| compound | case | functional | remark | result |
|---|---|---|---|---|
| c-silicon | pair made of the Mn interstitial and a substitutional Au dopant, 0 charge state, spin-2, near-Cs symmetry | PBEsol on HSE06 geometries | sensitive to the k-mesh | net spin on all the Au atoms -0.02 electrons; net spin on all the Mn atoms 3.09 electrons; net spin on all the Si atoms 0.92 electrons |
| 4H-silicon carbide | Au on the Si site, polytype: 4H, charge: +1, electron spin: 1, site: hexagonal Si, symmetry: ~Cs | DD-PBE0 on HSE06 geometries | the ground state is unsure | net spin on all the Au atoms 0.38 electrons; net spin on all the C atoms 1.43 electrons; net spin on all the Si atoms 0.19 electrons |